The reaction SH* → S* + H* (decomposition of an adsorbed fragment; the group's H moves to a surface P atom that is three or more bonds from its site, and its S atom bonds to a surface In atom that is two bonds from its site) at two bonded surface atoms (In-SH and P-H) on otherwise clean InP(110) (1.47 nm² cell) was studied in r2SCAN+rVV10, where its formed H-P bond length in the final state (FS) equals 1.43 Å and its formed S-In bond length in the final state (FS) equals 2.55 Å.